[r2SCAN+D3(BJ)] TaSn₃S₂Se₆ in P3m1, no. 156: density of states within about 0.4 eV of the Fermi level = 0.208 states/eV per atom
[SG4] Sn5Ge10C in P3m1: density of states within about 0.4 eV of the Fermi level = 0.188 states/eV per atom
[GGA-PBEsol] Ta16Cu2Au2AlGa3 in I422, at 3 GPa: density of states within about 0.4 eV of the Fermi level = 0.666 states/eV per atom
[r²SCAN] zinc selenide (Zn₉Se₈) in Fm3̄m, no. 225, same cell size and shape as Co₉Se₈: density of states within about 0.4 eV of the Fermi level = 0.151 states/eV per atom
[HSE] La2PdPtGa4Al8 in I4/mmm: density of states within about 0.4 eV of the Fermi level = 0.180 states/eV per atom, shear modulus (Hill average) = 53.14 GPa, Young's modulus (Hill average) = 134.9 GPa, elastic constant C11 = 147.6 GPa, elastic constant C12 = 73.92 GPa, elastic constant C13 = 67.38 GPa
[LAK] cobalt palladium nickel silicide (CoPd₂NiSi₄) in Pm, no. 6, -1% (001) biaxial strain: density of states within about 0.4 eV of the Fermi level = 0.261 states/eV per atom
[HSE] V₁₁Fe intermetallic in Immm, no. 71 (remark: doubtful: it relaxed to a cell whose proportions differ from the given one's by over 8%): density of states within about 0.4 eV of the Fermi level = 0.917 states/eV per atom
[SCAN] Ba₂CoB₂O₆ in R3̄m, no. 166, +3.6% (0001) biaxial strain (remark: doubtful: the average over energy may be far from the value at the Fermi level itself, and can even change the other way): density of states within about 0.4 eV of the Fermi level = 0.248 states/eV per atom
[AM05] PtRhNiAl₃ intermetallic in I4/mmm, no. 139: density of states within about 0.4 eV of the Fermi level = 0.387 states/eV per atom
[TASK] strontium iridium rhodium oxide (SrIrRhO₆) in P3̄1m, no. 162: density of states within about 0.4 eV of the Fermi level = 0.564 states/eV per atom, spin polarisation near the Fermi level = 6.01 %, largest spin moment on one atom = 0.657 μB
[mBEEF] AgCuHgGeSe₄ in Aem2, no. 39: density of states within about 0.4 eV of the Fermi level = 0.266 states/eV per atom
[r2SCAN+rVV10] Nb2CoAl4 in Cm, spins ferromagnetic: density of states within about 0.4 eV of the Fermi level = 0.415 states/eV per atom, spin polarisation near the Fermi level = -12.06 %, largest spin moment on one atom = 1.497 μB
[GGA-PBEsol] titanium hafnium vanadium oxide (TiHf₂VO₈) in C222, no. 21, +2% biaxial strain in (100), no Poisson relaxation: density of states within about 0.4 eV of the Fermi level = 0.291 states/eV per atom, spin polarisation near the Fermi level = 92.19 %, largest spin moment on one atom = 0.831 μB, energy relative to the unstrained cell = 11.95 meV/atom, mean in-plane stress, positive in tension = 7.420 GPa
[r2SCAN+rVV10] Sn₂SbTe₂Se in Pm, no. 6: density of states within about 0.4 eV of the Fermi level = 0.213 states/eV per atom
[optB88-vdW] scandium germanide (Sc₃Ge₄) in Cmcm, no. 63: density of states within about 0.4 eV of the Fermi level = 0.368 states/eV per atom
[r²SCAN] Bi2Al3P3S3 in Pmm2, on the lattice of In2Al3P3S3: density of states within about 0.4 eV of the Fermi level = 0.153 states/eV per atom
[LDA] Pd₉SnPb₂ intermetallic in P3̄m1, no. 164: density of states within about 0.4 eV of the Fermi level = 0.469 states/eV per atom
[LDA] Zr₂CrHf₂Mn intermetallic in Cmcm, no. 63: density of states within about 0.4 eV of the Fermi level = 1.149 states/eV per atom
[r²SCAN] V11Ni in Immm: density of states within about 0.4 eV of the Fermi level = 1.181 states/eV per atom, shear modulus (Hill average) = 47.07 GPa, Young's modulus (Hill average) = 130.8 GPa, Poisson's ratio (Hill average) = 0.390, longitudinal speed of sound in a polycrystal = 6.276 km/s, transverse speed of sound in a polycrystal = 2.667 km/s
[r2SCAN-L] Ca2PtRhSi2 in P21/m: density of states within about 0.4 eV of the Fermi level = 0.568 states/eV per atom
[rMS-RPBEl] manganese nickel aluminum sulfide (Mn₂Ni₃AlS₈) in R3̄m, no. 166: density of states within about 0.4 eV of the Fermi level = 0.436 states/eV per atom, spin polarisation near the Fermi level = -53.53 %, largest spin moment on one atom = 4.011 μB
[TASK] MoZr₃Se₆Te₂ in P3m1, no. 156, P = 4.5 GPa: density of states within about 0.4 eV of the Fermi level = 0.268 states/eV per atom
[GGA-PBEsol] HfTiNi₂Cu₂In₂ in P4̄m2, no. 115, P4̄m2-ordered, unlike-pair fraction 33%: density of states within about 0.4 eV of the Fermi level = 0.488 states/eV per atom, energy relative to the P-4m2 order with 100% unlike pairs = 82.89 meV/atom
[r²SCAN] VSiC₂ in P3m1, no. 156, uniaxial [112̄0] strain of +1%, laterally clamped: density of states within about 0.4 eV of the Fermi level = 0.362 states/eV per atom, energy relative to the unstrained cell = 1.378 meV/atom, uniaxial stress, positive in tension = 3.928 GPa